DFT results

With DFT-r2SCAN, we obtain for LaCuAg3Si2 (Amm2) (+3% biaxial strain in the (001) plane) a distance from Ag to its farthest first-shell neighbor of 3.102 Å and a strain component in the direction normal to (001) of -3.504 %.
With DFT-r2SCAN, we obtain for Ag9Cu (C2/m) (+2% uniaxial strain along [001]) a distance from Ag to its farthest first-shell neighbor of 3.102 Å and an average Poisson strain of -0.774 %.
With DFT-HSE06, we obtain for monoclinic La6AgAuO12 (C2/m, no. 12) ((001)-plane biaxial strain: -3%) a distance from Ag to its farthest first-shell neighbor of 1.972 Å and a strain component in the direction normal to (001) of 3.641 %.